Computed values

Crystal, Space group, Method, Result
Ba₃Si₄P₆, "P2₁/m, No. 11", "the study of doping limits (r2SCAN, against HSE06's band edges)", depth of the n-type pinning level below the bottom of the conduction band -0.32 eV; p-type pinning energy relative to the VBM -0.15 eV
Ga₂SiS, "I4̄2d, No. 122", "the study of doping limits (r2SCAN+rVV10, against HSE06's band edges)", depth of the n-type pinning level below the bottom of the conduction band 0.55 eV; p-type pinning energy relative to the VBM 0.46 eV
chalcostibite-type copper antimony diselenide, -, "the study of doping limits (r2SCAN+rVV10, against HSE06's band edges)", depth of the n-type pinning level below the bottom of the conduction band 0.48 eV; p-type pinning energy relative to the VBM -0.31 eV; lesser of the p-type doping limit above EV and the n-type doping limit below EC -0.31 eV
Ag2HgGeTe4, I-4, "the study of doping limits (r2SCAN, against HSE06's band edges)", depth of the n-type pinning level below the bottom of the conduction band -0.02 eV; p-type pinning energy relative to the VBM -0.01 eV
MgB₄ (magnesium tetraboride), "Pnma, No. 62", "the study of doping limits (r2SCAN+rVV10, against HSE06's band edges)", depth of the n-type pinning level below the bottom of the conduction band 0.11 eV; p-type pinning energy relative to the VBM -1.89 eV; lesser of the p-type doping limit above EV and the n-type doping limit below EC -1.89 eV
Ag₂HgGeTe₃S, "Cm, No. 8", "the study of doping limits (r2SCAN+rVV10, against HSE06's band edges)", depth of the n-type pinning level below the bottom of the conduction band 0.16 eV
orthorhombic neodymium sesquisulfide, -, "the study of doping limits (r2SCAN, against HSE06's band edges)", depth of the n-type pinning level below the bottom of the conduction band -1.47 eV; p-type pinning energy relative to the VBM 0.16 eV
MgSnAsP, "I2₁2₁2₁, No. 24", "the study of doping limits (r2SCAN, against HSE06's band edges)", depth of the n-type pinning level below the bottom of the conduction band -0.071 eV; p-type pinning energy relative to the VBM 0.54 eV
Ag2SeO4, Fddd, "the study of doping limits (r2SCAN+rVV10, against HSE06's band edges)", depth of the n-type pinning level below the bottom of the conduction band 0.00 eV
YAlSe₃, "Pm, No. 6", "the study of doping limits (r2SCAN+rVV10, against HSE06's band edges)", depth of the n-type pinning level below the bottom of the conduction band -0.238 eV; p-type pinning energy relative to the VBM 0.41 eV
Hg₄BeSe₅, "I4̄, No. 82", "the study of doping limits (r2SCAN+rVV10, against HSE06's band edges)", depth of the n-type pinning level below the bottom of the conduction band -0.52 eV
Ca₃SnTe₄, "P4/mmm, No. 123", "the study of doping limits (r2SCAN, against HSE06's band edges)", depth of the n-type pinning level below the bottom of the conduction band 0.52 eV; p-type pinning energy relative to the VBM -0.53 eV